Relaxed structures from a DFT study of Se on N's site at the threading edge (a-type) dislocation in GaN (P63mc)

They can include metastable forms and reference structures, such as a clean host or a free molecule. Learned potentials proposed many of the starting structures, and made any amorphous part.

The defect in the dipole's cell (Ga340N339Se, net moment 1 μB), relaxed in r2SCAN:
680
Lattice="27.1075 0 -0.0001 1.6682 27.6389 -0.0003 0 0 10.3674" pbc="T T T"
Ga 19.441 0.188 0.002
Ga 22.799 0.197 0.004
Ga 16.048 0.346 0.002
Ga 26.22 0.374 0.004
Ga 2.519 0.549 0.002
Ga 12.657 0.537 0.001
Ga 5.914 0.704 0.001
Ga 9.273 0.702 0.001
Ga 21.129 2.898 -0.001
Ga 24.452 2.947 -0.001
Ga 0.724 3.1 0
Ga 4.141 3.296 -0.001
Ga 7.602 3.472 0
Ga 25.771 11.241 -0.001
Ga 24.228 13.944 0
Ga 22.7 16.583 0.003
Ga 1.527 17.172 -0.001
Ga 4.563 17.345 -0.001
Ga 24.044 19.417 0.033
Ga 18.448 19.792 0.002
Ga 26.982 19.883 0.006
Ga 15.42 19.98 0
Ga 2.942 20.058 0.001
Ga 12.331 20.113 -0.001
Ga 6.063 20.157 0
Ga 9.203 20.175 -0.001
Ga 25.045 22.606 0.036
Ga 7.611 22.914 -0.001
Ga 22.776 25.05 0.02
Ga 19.293 25.243 0.013
Ga 26.297 25.3 0.005
Ga 15.908 25.414 0.002
Ga 2.579 25.456 0.002
Ga 5.934 25.594 0
Ga 9.25 25.639 0
Ga 12.562 25.574 -0.001
Ga 21.293 19.266 0.133
Ga 20.471 22.542 0.145
N 18.033 8.447 1.946
N 21.16 8.382 1.947
N 24.295 8.41 1.947
N 27.407 8.533 1.945
N 14.944 8.595 1.944
N 3.335 8.755 1.937
N 11.93 8.811 1.934
N 6.159 9.163 1.889
N 9.116 9.199 1.885
N 19.643 11.196 1.938
N 22.706 11.165 1.938
N 16.613 11.347 1.939
N 25.76 11.259 1.939
N 1.653 11.478 1.937
N 13.622 11.557 1.936
N 4.585 11.791 1.923
N 10.69 11.835 1.92
N 7.634 11.934 1.916
N 21.183 13.936 1.928
N 24.215 13.975 1.931
N 18.18 14.091 1.932
N 27.197 14.203 1.934
N 15.203 14.315 1.936
N 3.056 14.477 1.934
N 12.226 14.536 1.933
N 6.097 14.639 1.931
N 9.18 14.656 1.931
N 22.704 16.659 1.916
N 19.722 16.804 1.918
N 25.655 16.905 1.922
N 16.772 17.071 1.935
N 1.512 17.189 1.939
N 13.776 17.268 1.938
N 4.553 17.358 1.939
N 7.639 17.424 1.939
N 10.727 17.392 1.939
N 21.289 19.511 1.935
N 24.086 19.553 1.914
N 18.41 19.815 1.927
N 26.997 19.89 1.941
N 15.399 19.995 1.939
N 2.95 20.066 1.943
N 12.322 20.12 1.943
N 6.065 20.16 1.945
N 9.2 20.178 1.945
N 17.31 22.624 1.948
N 28.226 22.695 1.945
N 19.443 0.158 1.971
N 22.795 0.157 1.973
N 16.048 0.32 1.967
N 26.212 0.326 1.966
N 2.516 0.514 1.965
N 12.657 0.509 1.965
N 5.912 0.682 1.97
N 9.271 0.683 1.97
N 17.817 2.927 1.963
N 21.129 2.876 1.963
N 24.449 2.918 1.963
N 0.722 3.065 1.963
N 14.457 3.079 1.963
N 4.14 3.262 1.968
N 11.055 3.28 1.968
N 7.6 3.463 1.981
N 19.517 5.629 1.956
N 22.769 5.618 1.957
N 16.254 5.719 1.958
N 26.044 5.689 1.958
N 2.266 5.848 1.962
N 12.942 5.888 1.961
N 5.684 6.122 1.973
N 9.532 6.163 1.972
N 20.507 22.462 1.985
N 24.958 22.484 1.956
N 4.37 22.836 1.952
N 14.073 22.795 1.951
N 7.611 22.904 1.953
N 10.843 22.89 1.953
N 22.78 24.992 1.988
N 19.288 25.215 1.975
N 26.279 25.225 1.969
N 2.578 25.423 1.962
N 15.902 25.391 1.962
N 5.932 25.573 1.962
N 9.248 25.622 1.962
N 12.558 25.557 1.961
Ga 19.464 2.013 2.593
Ga 22.791 2.015 2.594
Ga 16.103 2.156 2.594
Ga 26.169 2.163 2.595
Ga 2.469 2.35 2.596
Ga 12.716 2.349 2.595
Ga 5.899 2.538 2.599
Ga 9.299 2.541 2.598
Ga 21.139 4.72 2.592
Ga 17.865 4.772 2.591
Ga 24.419 4.762 2.592
Ga 0.637 4.898 2.593
Ga 14.556 4.915 2.591
Ga 4.03 5.094 2.598
Ga 11.175 5.117 2.595
Ga 7.594 5.325 2.635
Ga 19.576 7.47 2.592
Ga 22.736 7.458 2.592
Ga 25.892 7.526 2.593
Ga 16.437 7.558 2.592
Ga 1.907 7.669 2.594
Ga 13.343 7.71 2.592
Ga 4.932 7.883 2.594
Ga 10.341 7.919 2.591
Ga 21.166 10.216 2.591
Ga 24.26 10.243 2.592
Ga 18.084 10.284 2.591
Ga 15.048 10.437 2.59
Ga 27.327 10.368 2.592
Ga 3.226 10.592 2.588
Ga 12.057 10.65 2.586
Ga 6.144 10.955 2.587
Ga 9.141 10.983 2.585
Ga 19.642 13.022 2.588
Ga 22.708 12.987 2.588
Ga 25.766 13.085 2.59
Ga 16.627 13.184 2.587
Ga 1.654 13.314 2.588
Ga 13.646 13.399 2.586
Ga 4.618 13.602 2.589
Ga 10.674 13.643 2.588
Ga 7.643 13.73 2.588
Ga 21.172 15.746 2.58
Ga 24.237 15.784 2.59
Ga 18.177 15.921 2.585
Ga 27.218 16.03 2.59
Ga 15.214 16.158 2.585
Ga 3.08 16.302 2.591
Ga 12.22 16.361 2.589
Ga 6.112 16.455 2.591
Ga 9.177 16.472 2.59
Ga 22.66 18.452 2.593
Ga 19.776 18.641 2.577
Ga 25.646 18.706 2.607
Ga 16.85 18.917 2.582
Ga 1.478 19.02 2.594
Ga 13.827 19.102 2.588
Ga 4.533 19.185 2.592
Ga 7.638 19.25 2.59
Ga 10.748 19.22 2.589
Ga 18.898 21.611 2.578
Ga 26.711 21.697 2.613
Ga 15.647 21.82 2.581
Ga 2.79 21.89 2.591
Ga 6.009 21.989 2.589
Ga 9.223 22.009 2.588
Ga 12.433 21.951 2.586
Ga 20.948 24.187 2.611
Ga 24.602 24.307 2.616
Ga 17.544 24.446 2.58
Ga 28.04 24.515 2.596
Ga 14.19 24.626 2.587
Ga 4.291 24.666 2.591
Ga 7.601 24.74 2.59
Ga 10.887 24.726 2.589
Ga 22.778 26.884 2.596
Ga 19.373 27.035 2.598
Ga 26.211 27.064 2.598
Ga 15.978 27.224 2.592
Ga 2.52 27.254 2.595
Ga 5.913 27.413 2.593
Ga 12.599 27.4 2.592
Ga 9.259 27.468 2.593
Ga 7.648 8.448 2.716
Ga 23.729 21.229 2.71
N 21.14 4.733 4.55
N 17.868 4.784 4.55
N 24.419 4.78 4.55
N 19.579 7.469 4.539
N 22.735 7.46 4.539
N 25.886 7.527 4.537
N 16.446 7.552 4.537
N 1.89 7.662 4.532
N 13.366 7.695 4.531
N 4.901 7.859 4.523
N 10.38 7.89 4.519
N 7.653 8.156 4.509
N 21.166 10.208 4.533
N 24.264 10.235 4.533
N 18.08 10.27 4.532
N 15.044 10.417 4.531
N 27.334 10.355 4.532
N 3.236 10.574 4.528
N 12.051 10.628 4.526
N 6.16 10.911 4.505
N 9.129 10.942 4.502
N 19.634 13.005 4.524
N 22.712 12.976 4.525
N 25.777 13.073 4.527
N 16.615 13.163 4.528
N 1.671 13.296 4.529
N 13.631 13.375 4.528
N 4.635 13.578 4.521
N 10.661 13.62 4.52
N 7.645 13.709 4.516
N 21.169 15.725 4.508
N 24.243 15.779 4.518
N 18.169 15.899 4.523
N 27.225 16.017 4.529
N 15.203 16.133 4.529
N 3.091 16.284 4.53
N 12.209 16.342 4.529
N 6.118 16.44 4.528
N 9.173 16.458 4.528
N 22.679 18.446 4.494
N 19.747 18.593 4.502
N 25.623 18.708 4.527
N 16.841 18.888 4.527
N 1.47 19.007 4.535
N 13.824 19.086 4.535
N 4.531 19.176 4.537
N 7.637 19.243 4.536
N 10.745 19.211 4.536
N 23.555 21.318 4.546
N 18.844 21.596 4.548
N 15.649 21.818 4.548
N 2.78 21.895 4.549
N 6.007 21.995 4.546
N 9.224 22.013 4.545
N 12.435 21.953 4.546
N 19.463 2.029 4.558
N 22.794 2.037 4.558
N 16.108 2.171 4.557
N 26.171 2.196 4.555
N 2.47 2.384 4.559
N 12.717 2.376 4.559
N 5.901 2.561 4.568
N 9.298 2.562 4.568
N 0.633 4.923 4.551
N 14.565 4.929 4.551
N 4.026 5.122 4.56
N 11.182 5.14 4.559
N 7.599 5.334 4.593
N 26.668 21.706 4.552
N 20.998 24.176 4.58
N 24.605 24.327 4.566
N 17.548 24.469 4.554
N 28.034 24.537 4.558
N 14.193 24.644 4.553
N 4.289 24.686 4.554
N 10.888 24.741 4.552
N 7.601 24.756 4.552
N 22.782 26.902 4.569
N 19.388 27.034 4.568
N 26.214 27.098 4.56
N 2.521 27.288 4.557
N 15.98 27.251 4.557
N 5.915 27.44 4.558
N 12.598 27.423 4.558
N 9.26 27.489 4.559
Ga 21.264 19.537 5.142
Ga 20.624 22.303 5.144
Ga 19.444 0.175 5.187
Ga 22.798 0.185 5.185
Ga 16.057 0.329 5.186
Ga 26.214 0.363 5.187
Ga 2.517 0.548 5.186
Ga 12.659 0.536 5.184
Ga 5.914 0.704 5.185
Ga 9.274 0.703 5.184
Ga 17.817 2.945 5.182
Ga 21.128 2.893 5.183
Ga 24.451 2.944 5.183
Ga 0.722 3.097 5.183
Ga 14.462 3.098 5.182
Ga 4.141 3.296 5.183
Ga 11.057 3.31 5.181
Ga 7.602 3.472 5.184
Ga 19.518 5.637 5.18
Ga 22.768 5.628 5.18
Ga 16.259 5.726 5.177
Ga 26.04 5.702 5.179
Ga 2.26 5.863 5.175
Ga 12.952 5.895 5.172
Ga 5.686 6.147 5.171
Ga 9.53 6.191 5.168
Ga 18.034 8.438 5.181
Ga 21.159 8.378 5.181
Ga 24.294 8.405 5.182
Ga 27.404 8.523 5.182
Ga 14.95 8.579 5.18
Ga 3.329 8.736 5.181
Ga 11.942 8.787 5.178
Ga 6.195 9.107 5.161
Ga 9.09 9.143 5.157
Ga 19.638 11.184 5.18
Ga 22.708 11.155 5.182
Ga 25.767 11.248 5.182
Ga 16.605 11.328 5.18
Ga 1.665 11.458 5.18
Ga 13.615 11.533 5.177
Ga 4.609 11.763 5.175
Ga 10.673 11.806 5.174
Ga 7.637 11.909 5.173
Ga 21.179 13.923 5.177
Ga 24.219 13.967 5.18
Ga 18.17 14.073 5.178
Ga 27.212 14.185 5.182
Ga 15.189 14.291 5.177
Ga 3.076 14.455 5.18
Ga 12.212 14.513 5.179
Ga 6.107 14.622 5.179
Ga 9.175 14.64 5.179
Ga 22.686 16.666 5.164
Ga 19.726 16.793 5.175
Ga 25.657 16.895 5.191
Ga 16.766 17.048 5.176
Ga 1.523 17.171 5.183
Ga 13.769 17.248 5.181
Ga 4.561 17.345 5.184
Ga 7.641 17.414 5.182
Ga 10.723 17.379 5.182
Ga 24.049 19.576 5.189
Ga 18.42 19.783 5.176
Ga 26.985 19.885 5.188
Ga 15.409 19.981 5.181
Ga 2.943 20.059 5.187
Ga 12.326 20.113 5.183
Ga 6.064 20.157 5.185
Ga 9.202 20.175 5.184
Ga 24.908 22.489 5.236
Ga 17.329 22.639 5.184
Ga 28.21 22.705 5.197
Ga 4.366 22.848 5.186
Ga 14.083 22.803 5.182
Ga 7.612 22.914 5.184
Ga 10.847 22.899 5.183
Ga 22.791 25.018 5.196
Ga 19.318 25.177 5.187
Ga 26.274 25.26 5.198
Ga 15.912 25.411 5.182
Ga 2.575 25.453 5.187
Ga 5.933 25.595 5.185
Ga 9.25 25.64 5.184
Ga 12.562 25.575 5.183
N 26.215 0.333 7.149
N 2.516 0.514 7.149
N 12.662 0.503 7.149
N 17.817 2.924 7.147
N 21.128 2.876 7.146
N 24.45 2.921 7.147
N 0.723 3.067 7.147
N 14.462 3.071 7.147
N 19.516 5.628 7.14
N 22.768 5.618 7.14
N 16.254 5.717 7.142
N 26.045 5.69 7.142
N 2.267 5.849 7.146
N 12.944 5.885 7.145
N 18.033 8.446 7.13
N 21.159 8.382 7.13
N 24.295 8.41 7.13
N 27.407 8.534 7.129
N 14.945 8.595 7.128
N 3.334 8.758 7.121
N 11.931 8.81 7.118
N 6.159 9.164 7.073
N 9.116 9.199 7.068
N 19.642 11.194 7.121
N 22.706 11.164 7.121
N 16.614 11.35 7.123
N 25.76 11.261 7.122
N 1.651 11.484 7.122
N 13.623 11.558 7.12
N 4.585 11.793 7.106
N 10.69 11.835 7.104
N 7.634 11.934 7.1
N 21.18 13.928 7.109
N 24.215 13.972 7.111
N 18.186 14.099 7.117
N 27.189 14.219 7.121
N 15.205 14.318 7.12
N 3.053 14.481 7.118
N 12.228 14.537 7.116
N 6.096 14.639 7.115
N 9.18 14.657 7.114
N 22.693 16.622 7.08
N 19.743 16.824 7.107
N 25.628 16.95 7.125
N 16.78 17.077 7.118
N 1.506 17.198 7.122
N 13.781 17.27 7.121
N 4.55 17.359 7.123
N 7.639 17.424 7.123
N 10.729 17.393 7.122
N 21.334 19.528 7.073
N 23.974 19.655 7.1
N 18.441 19.813 7.113
N 26.972 19.907 7.124
N 15.417 19.995 7.123
N 2.936 20.064 7.129
N 12.33 20.12 7.128
N 6.061 20.159 7.129
N 9.202 20.177 7.129
N 20.824 22.345 7.109
N 24.887 22.486 7.138
N 17.387 22.613 7.143
N 28.195 22.684 7.15
N 4.361 22.832 7.14
N 14.097 22.79 7.138
N 7.611 22.902 7.138
N 10.85 22.888 7.138
N 2.576 25.422 7.147
N 15.917 25.378 7.146
N 5.932 25.571 7.146
N 9.249 25.62 7.146
N 12.564 25.553 7.145
N 19.447 0.152 7.155
N 22.797 0.164 7.154
N 16.061 0.297 7.15
N 5.913 0.681 7.154
N 9.273 0.681 7.154
N 4.14 3.262 7.151
N 11.057 3.277 7.151
N 7.601 3.462 7.165
N 5.684 6.122 7.157
N 9.533 6.162 7.155
N 22.793 25.008 7.173
N 19.33 25.148 7.153
N 26.283 25.24 7.157
Ga 22.489 21.113 7.381
Ga 22.701 18.387 7.723
Ga 19.807 18.65 7.745
Ga 25.551 18.808 7.75
Ga 18.978 21.591 7.74
Ga 26.56 21.722 7.735
Ga 19.463 2.009 7.776
Ga 22.792 2.018 7.776
Ga 16.109 2.144 7.775
Ga 26.171 2.166 7.777
Ga 2.469 2.35 7.78
Ga 12.718 2.345 7.778
Ga 5.899 2.537 7.782
Ga 9.301 2.54 7.782
Ga 21.138 4.72 7.775
Ga 17.865 4.769 7.774
Ga 24.42 4.763 7.775
Ga 0.638 4.9 7.776
Ga 14.558 4.91 7.774
Ga 4.031 5.094 7.782
Ga 11.176 5.116 7.779
Ga 7.595 5.324 7.818
Ga 19.576 7.469 7.775
Ga 22.736 7.458 7.775
Ga 25.893 7.527 7.776
Ga 16.437 7.557 7.775
Ga 1.907 7.67 7.778
Ga 13.344 7.709 7.775
Ga 4.932 7.884 7.778
Ga 10.341 7.919 7.775
Ga 21.166 10.215 7.774
Ga 24.26 10.243 7.775
Ga 18.084 10.283 7.774
Ga 15.049 10.439 7.773
Ga 27.327 10.37 7.775
Ga 3.224 10.596 7.772
Ga 12.058 10.65 7.769
Ga 6.143 10.956 7.77
Ga 9.141 10.984 7.769
Ga 19.64 13.017 7.77
Ga 22.708 12.985 7.77
Ga 25.766 13.086 7.771
Ga 16.631 13.189 7.77
Ga 1.648 13.324 7.771
Ga 13.647 13.401 7.769
Ga 4.615 13.604 7.773
Ga 10.675 13.644 7.772
Ga 7.642 13.731 7.772
Ga 21.169 15.729 7.764
Ga 24.241 15.778 7.764
Ga 18.187 15.931 7.762
Ga 27.199 16.059 7.767
Ga 15.22 16.162 7.769
Ga 3.072 16.308 7.773
Ga 12.223 16.363 7.772
Ga 6.11 16.456 7.774
Ga 9.177 16.473 7.773
Ga 16.867 18.919 7.77
Ga 1.445 19.033 7.772
Ga 13.837 19.104 7.771
Ga 4.523 19.187 7.773
Ga 10.751 19.221 7.773
Ga 7.636 19.251 7.773
Ga 15.68 21.815 7.763
Ga 2.763 21.889 7.767
Ga 12.445 21.95 7.77
Ga 6.004 21.989 7.772
Ga 9.226 22.009 7.772
Ga 21.018 24.189 7.758
Ga 24.607 24.25 7.765
Ga 17.559 24.441 7.773
Ga 28.029 24.51 7.768
Ga 14.197 24.623 7.771
Ga 4.287 24.664 7.773
Ga 7.6 24.738 7.774
Ga 10.89 24.725 7.773
Ga 22.791 26.888 7.776
Ga 19.39 27.006 7.769
Ga 26.212 27.068 7.774
Ga 15.984 27.216 7.775
Ga 2.518 27.253 7.776
Ga 5.912 27.412 7.776
Ga 12.602 27.397 7.775
Ga 9.26 27.466 7.776
Ga 7.648 8.45 7.899
N 19.463 2.038 9.741
N 22.795 2.045 9.741
N 16.104 2.182 9.737
N 26.174 2.203 9.738
N 2.47 2.385 9.742
N 12.716 2.377 9.742
N 21.14 4.736 9.733
N 17.867 4.787 9.733
N 24.419 4.782 9.733
N 0.634 4.925 9.734
N 14.563 4.932 9.733
N 4.027 5.122 9.743
N 11.181 5.141 9.742
N 19.579 7.469 9.722
N 22.735 7.46 9.723
N 25.887 7.527 9.721
N 16.445 7.552 9.72
N 1.891 7.662 9.716
N 13.365 7.696 9.714
N 4.902 7.859 9.706
N 10.38 7.891 9.703
N 7.653 8.156 9.693
N 21.165 10.206 9.716
N 24.265 10.233 9.716
N 18.078 10.268 9.715
N 15.043 10.417 9.714
N 27.337 10.352 9.715
N 3.238 10.574 9.711
N 12.051 10.629 9.709
N 6.161 10.912 9.688
N 9.129 10.942 9.685
N 19.629 12.998 9.707
N 22.713 12.969 9.708
N 25.786 13.063 9.709
N 16.613 13.163 9.71
N 1.674 13.296 9.711
N 13.631 13.377 9.712
N 4.636 13.579 9.705
N 10.661 13.62 9.703
N 7.645 13.709 9.7
N 21.162 15.703 9.694
N 24.26 15.748 9.696
N 18.162 15.896 9.699
N 27.234 16.017 9.706
N 15.205 16.137 9.712
N 3.092 16.286 9.713
N 12.21 16.343 9.712
N 6.119 16.441 9.711
N 9.174 16.458 9.711
N 22.696 18.344 9.652
N 19.767 18.594 9.669
N 25.621 18.719 9.689
N 16.865 18.898 9.712
N 1.46 19.013 9.719
N 13.833 19.088 9.718
N 4.529 19.177 9.719
N 7.637 19.244 9.72
N 10.749 19.211 9.719
N 18.93 21.608 9.709
N 26.621 21.705 9.728
N 15.668 21.816 9.725
N 2.77 21.892 9.729
N 6.004 21.994 9.729
N 9.225 22.013 9.728
N 12.442 21.952 9.728
N 20.965 24.27 9.739
N 17.55 24.474 9.74
N 28.034 24.541 9.739
N 14.194 24.643 9.736
N 4.289 24.686 9.737
N 10.889 24.74 9.735
N 7.601 24.755 9.736
N 19.376 27.07 9.737
N 26.218 27.121 9.741
N 2.521 27.29 9.74
N 15.979 27.253 9.74
N 5.915 27.439 9.742
N 12.598 27.422 9.741
N 9.26 27.488 9.742
N 5.901 2.561 9.751
N 9.298 2.562 9.751
N 7.599 5.335 9.776
Se 22.815 21.516 9.773
N 24.622 24.358 9.754
N 22.787 26.919 9.753
Ga 6.195 9.107 10.344
Ga 9.09 9.143 10.34
Ga 17.815 2.95 10.366
Ga 14.459 3.104 10.365
Ga 11.056 3.311 10.365
Ga 19.518 5.638 10.363
Ga 22.768 5.629 10.364
Ga 16.258 5.727 10.361
Ga 26.041 5.702 10.362
Ga 2.261 5.863 10.358
Ga 12.95 5.897 10.355
Ga 5.687 6.147 10.354
Ga 9.529 6.192 10.351
Ga 18.033 8.437 10.365
Ga 21.159 8.377 10.365
Ga 24.295 8.404 10.365
Ga 27.406 8.521 10.366
Ga 14.95 8.579 10.364
Ga 3.33 8.736 10.365
Ga 11.941 8.788 10.362
Ga 22.708 11.149 10.366
Ga 19.635 11.178 10.366
Ga 16.604 11.328 10.363
Ga 1.667 11.458 10.363
Ga 13.615 11.534 10.361
Ga 4.609 11.763 10.359
Ga 10.673 11.807 10.357
Ga 7.638 11.909 10.356
Ga 21.174 13.904 10.366
Ga 18.167 14.069 10.362
Ga 27.216 14.181 10.362
Ga 15.189 14.293 10.361
Ga 3.077 14.456 10.363
Ga 12.212 14.514 10.363
Ga 6.108 14.623 10.363
Ga 9.176 14.64 10.362
Ga 19.713 16.767 10.361
Ga 25.667 16.875 10.356
Ga 16.767 17.052 10.362
Ga 13.77 17.25 10.365
Ga 7.642 17.414 10.366
Ga 10.724 17.38 10.366
Ga 17.341 22.637 10.366
Ga 28.215 22.709 10.357
Ga 4.363 22.847 10.366
Ga 14.091 22.802 10.364
Ga 10.85 22.898 10.365
